Simulation summary

Calculations on intermetallic Sc4Mg3Ag3 [P4mm] with r2SCAN yield a volume of 21 Å³ per atom.